{"compound": "a single Co adatom on one layer of pseudomorphic W on Ta(110)", "method": "RPBE", "remark": "not checked against measurements; the added element's arrangement is assumed", "hopping diffusion barrier in the easiest direction [eV]": 0.547}
{"compound": "single ruthenium adatom on the (111) surface of copper with quarter-monolayer nitrogen coverage", "method": "DFT-PBEsol", "remark": "not checked against measurements; the adatom is metastable, as it's lower once it enters or rearranges the surface; it may sink or react before it hops; the added element's arrangement is assumed", "hopping diffusion barrier in the easiest direction [eV]": 2.285}
{"compound": "single Mo adatom on 2 ML pseudomorphic Nb/Mo(110)", "method": "r²SCAN+rVV10", "remark": "not checked against measurements; the added element's arrangement is assumed", "hopping diffusion barrier in the easiest direction [eV]": 0.275}
{"compound": "single adatom of Mo on Ru(0001) with one quarter of its top-layer sites taken by Pb", "method": "DFT-PBEsol", "remark": "not checked against measurements; the adatom is metastable, as it's lower once it enters or rearranges the surface; the added element's arrangement is assumed", "hopping diffusion barrier in the easiest direction [eV]": 1.796, "barrier for exchange with a surface atom [eV]": 1.662}